Simulation summary

Formula  Space group  Theory  Calculated max. energy gap near E_F [eV]  Calculated energy of the lowest unoccupied state relative to the highest occupied state [eV]
ordered Zr0.5Ti0.5SnS4  P3m1, trigonal  DFT-LDA  0.294  0.294